Calculated properties

formula & space group & case & theory & remark & square-wire resistivity at 295 K and 5 nm linewidth [micro-ohm cm] & square-wire resistivity at 295 K and 10 nm linewidth [micro-ohm cm] & square-wire resistivity at 295 K and 20 nm linewidth [micro-ohm cm] \\
\hline
Ca2MgPd2 & Immm & (101) top surface, current in that plane and perpendicular to [11-1], single crystal with fully diffuse surfaces & r²SCAN + a Boltzmann size-effect model & not checked against measurements; its bulk resistivity comes from a calculation that missed its lab check & 37.6 & 22.5 & 14.9 \\
Y$_{2}$Rh$_{3}$Ge & R-3m, rhombohedral & (10-10) single crystal, in-plane transport perpendicular to [-12-10], fully diffuse surface scattering (p = 0) & r²SCAN + a Boltzmann size-effect model & not checked against measurements; its bulk resistivity comes from a calculation that missed its lab check & 27.6 & 21.8 & 18.9 \\
Au2TiAl & Fm-3m & (001) top surface, current along [110], single crystal with fully diffuse surfaces & RPBE + a Boltzmann size-effect model & not checked against measurements; its bulk resistivity comes from a calculation that missed its lab check; the lattice has imaginary phonons at 295 K in one or more functionals & 77.4 & 63.4 & 57.1 \\
CaCu5-type LaCu$_{5}$ & - & (10-10) single crystal, transport along [0001], fully diffuse surface scattering (p = 0) & r²SCAN + a Boltzmann size-effect model & not checked against measurements; its bulk resistivity comes from a calculation that missed its lab check; the phonons aren't converged & 22.5 & 18.5 & 16.5 \\